Crystal & Space group & Case & Method & Remark & Result \\
\hline
low-density non-crystalline InGaZnO4 (mass density 5.24 g/cm³) & - & O atom (neighbours Ga at 1.91 Å (which has 4 O), Zn at 1.97 Å (4 O), Zn at 2.04 Å (4 O), In at 2.32 Å (4 O); 3.29 Å from the defect) at an O vacancy holding one H (charge 0; as H on metal; the missing O was bonded to 1 In, 1 Ga and 1 Zn; nearest metals Zn at 2.1 Å, Ga at 2.2 Å, In at 2.3 Å, Zn at 2.8 Å and In at 3.0 Å) & LAK on r²SCAN geometries & not checked against measurements; a learned potential made the glass; this form is never the stable one in HSE06 & oxygen-17 isotropic hyperfine coupling (HFC) -115 MHz; ¹⁷O hyperfine principal value (smallest in magnitude) -104 MHz; intermediate-magnitude principal value of the ¹⁷O hyperfine tensor -104 MHz; ¹⁷O hyperfine principal value (largest in magnitude) -138 MHz \\
α-cristobalite SiO2(101) with 4.9 single silanols per nm² & - & reaction O-Si(nPr)(OMe)2* + H2O → O-Si(OH)(OMe)2* + C3H8 (co-reactant's ligand exchange; following O-H* + Si(nPr)(OMe)3 → O-Si(nPr)(OMe)2* + MeOH; the grafted Si is bonded to one O of the surface), 1.63 nm² cell & r²SCAN+rVV10 & - & Bader atomic charge Q(Si) of the reacting atom in the transition-state structure 3.26 e; Bader atomic charge Q(C) of the reacting atom in the transition-state structure -0.62 e; Bader atomic charge Q(O) of the reacting atom in the transition-state structure -1.31 e; Bader atomic charge Q(H) of the reacting atom in the transition-state structure 0.42 e \\
bare Ru(0001) & - & surface Ru atom (bonded to 9 Ru, and to Hf and Br of the adsorbate; level with the adsorbate-free surface's top heavy atom; one of 4 alike) beside intact adsorbed HfBr4, coverage 0.99 per nm² & r²SCAN+rVV10 & - & length of the shortest ruthenium–ruthenium bond 2.59 Å; longest Ru–Ru bond 2.84 Å; substrate–adsorbate bond distance d(Ru–Hf) 2.54 Å; substrate–adsorbate bond distance d(Ru–Br) 2.66 Å \\
Si(110) surface covered with adsorbed hydrogen & - & reaction SnH4(g) + H* → SnH3* + H2(g) (exchange with a surface group; the molecule's Sn atom gives one of its own H atoms to the leaving group, and takes the surface's) at a surface Si atom, A = 1.25 nm² per surface cell & rev-vdW-DF2//r²SCAN+rVV10 & not checked against measurements & energy of adsorption before reaction, with negative values for bound states -0.18 eV; reaction energy from separated reactants to separated products -0.43 eV; pre-desorption reaction energy, from separated reactants to adsorbed products -0.48 eV; E_des (product) 0.05 eV \\
o-HfO2 & Pca21 & point defect Co(i) & r²SCAN with HSE06 band edges & a lower state may be missing & zero-phonon line for electron capture in charge state +2 3.49 eV; relaxation energy E_rel (electron capture, initial charge +2) 1.22 eV; average phonon energy ⟨ħω⟩ for electron trapping at a defect of charge +2 69 meV; lower limit of the Huang-Rhys parameter for electron capture at q = +2 17.6; classical barrier height E_b for radiationless electron capture at defect charge +2 1.06 eV; luminescence band width at room temperature for capture of an electron by the defect with charge +2 0.73 eV \\